Calculated properties

[hybrid DFT (HSE06)] Ti2ZnPb (space group P4/mmm, No. 123), fixed Ti2ZnGa cell: density of states within about 0.2 eV of the Fermi energy = 0.426 states/eV per atom, average electron speed at the Fermi level = 5.696 10⁵ m/s
[DFT-LDA] TiPtPd2 (space group P4/mmm, No. 123), fixed HfPtPd2 cell (remark: doubtful: the average over energy may be far from the value at the Fermi level itself, and can even change the other way): density of states within about 0.2 eV of the Fermi energy = 0.492 states/eV per atom, average electron speed at the Fermi level = 2.148 10⁵ m/s
[DFT (r2SCAN)] BaPtPb3 (space group I4mm, No. 107) (remark: doubtful): density of states within about 0.2 eV of the Fermi energy = 0.353 states/eV per atom
[hybrid DFT (HSE06)] Ba3Ca (space group Pm-3m, No. 221), fixed Ba3Sr cell: density of states within about 0.2 eV of the Fermi energy = 1.144 states/eV per atom, average electron speed at the Fermi level = 2.782 10⁵ m/s
[HSEsol] Sc2ZnAl (space group P4/mmm, No. 123), biaxially strained by +3% in the (110) plane: density of states within about 0.2 eV of the Fermi energy = 0.427 states/eV per atom, average electron speed at the Fermi level = 4.644 10⁵ m/s, strain energy per atom = 19.79 meV atom⁻¹, average in-plane stress (tensile positive) = 5.280 GPa
[DFT-LDA] TaV2N3 (space group R32): density of states within about 0.2 eV of the Fermi energy = 0.128 states/eV per atom
[OFR2] RbPtF6 (space group R-3, No. 148), fixed KPtF6 cell: density of states within about 0.2 eV of the Fermi energy = 1.246 states/eV per atom
[AM05] Nb2TaVC2 (space group Cm, No. 8): density of states within about 0.2 eV of the Fermi energy = 0.370 states/eV per atom
[DFT (PBEsol)] TiNb2Mn3 (space group P4/mmm), +1% uniaxial strain along [100]: density of states within about 0.2 eV of the Fermi energy = 0.721 states/eV per atom, spin polarization near EF = -12.12 %, maximum local spin moment = 0.156 μ_B, strain energy per atom = 1.468 meV atom⁻¹, uniaxial stress (tension positive) = 3.483 GPa
[DFT (PBEsol)] Ti5Co (space group P4/mmm, No. 123): density of states within about 0.2 eV of the Fermi energy = 1.235 states/eV per atom, spin polarization near EF = -1.87 %, maximum local spin moment = 0.241 μ_B
[PBEsol+SOC] V2Se3 (space group R-3c, No. 167) (remark: not the ground state; doubtful): density of states within about 0.2 eV of the Fermi energy = 0.833 states/eV per atom
[hybrid DFT (HSE06)] VWP2 (space group P-3m1, No. 164): density of states within about 0.2 eV of the Fermi energy = 0.348 states/eV per atom, average electron speed at the Fermi level = 5.182 10⁵ m/s
[rVV10] LaYAuPd (space group F-43m, No. 216): density of states within about 0.2 eV of the Fermi energy = 0.848 states/eV per atom, average electron speed at the Fermi level = 4.355 10⁵ m/s
[r2SCAN+rVV10] NiAsTe (space group Pmn2_1, No. 31): density of states within about 0.2 eV of the Fermi energy = 0.504 states/eV per atom
[WC] Ca2Rh3Ni (space group R-3m, No. 166), -2% uniaxial deformation along [1-100]: density of states within about 0.2 eV of the Fermi energy = 0.913 states/eV per atom
[r2SCAN+SOC] HfTiC2 (space group Pmmn, No. 59): density of states within about 0.2 eV of the Fermi energy = 0.129 states/eV per atom
[DFT (PBEsol)] TiSi2-type TiGe2, biaxially strained by -0.5% in the (001) plane: density of states within about 0.2 eV of the Fermi energy = 0.362 states/eV per atom, strain energy per atom = 0.615 meV atom⁻¹, average in-plane stress (tensile positive) = -1.249 GPa
[r2SCAN+rVV10] L12 TiPt3, at p = 4 GPa: density of states within about 0.2 eV of the Fermi energy = 0.353 states/eV per atom, average electron speed at the Fermi level = 2.895 10⁵ m/s
[vdW-DF3-opt1] SnGe (space group P-3m1, No. 164), at p = 2 GPa: density of states within about 0.2 eV of the Fermi energy = 0.233 states/eV per atom, average electron speed at the Fermi level = 4.655 10⁵ m/s
[SG4] ZnSiAs2 (space group R3m, No. 160), biaxially strained by +2% in the (11-20) plane: density of states within about 0.2 eV of the Fermi energy = 0.164 states/eV per atom, average electron speed at the Fermi level = 4.555 10⁵ m/s, strain energy per atom = 5.857 meV atom⁻¹, average in-plane stress (tensile positive) = 2.147 GPa
[WC] MoSe2 (space group P4_2/mnm, No. 136): density of states within about 0.2 eV of the Fermi energy = 0.660 states/eV per atom
[AM05] zinc blende CoN, at p = 9 GPa: density of states within about 0.2 eV of the Fermi energy = 0.680 states/eV per atom, average electron speed at the Fermi level = 5.200 10⁵ m/s
[DFT (PBEsol)] CaAlLaGa (space group F-43m, No. 216): density of states within about 0.2 eV of the Fermi energy = 0.770 states/eV per atom, average electron speed at the Fermi level = 4.418 10⁵ m/s, G_VRH = 31.38 GPa, E_Hill = 77.40 GPa, C11 = 69.77 GPa, C12 = 37.60 GPa
[SCAN+rVV10] Mg2HfZrAu4 (space group P4/mmm), on the lattice of Mg2HfZrRh4: density of states within about 0.2 eV of the Fermi energy = 0.405 states/eV per atom